Calculated properties

Ti₂NbC₃ (P6₃/mmc, hexagonal)
functional: r2SCAN
energy above competing phases: 52 meV/atom
states at Fermi level: 0.39 per eV per atom

Li₂HgI₄ (I-4, tetragonal)
functional: r2SCAN with spin-orbit coupling
linear coefficient of the valence edge's spin splitting in r2SCAN: 0.05 eV Å
valley splitting of the valence edge in r2SCAN: 0.000 meV

Na₂Dy₃O(BO₃)₃ (P1, triclinic)
functional: PBEsol
remark: 4f moments left out
magnetic moment: 0.00 μB/atom

CdUO4 (Cmmm)
functional: HSE06
calculated least direct gap: 3.92 eV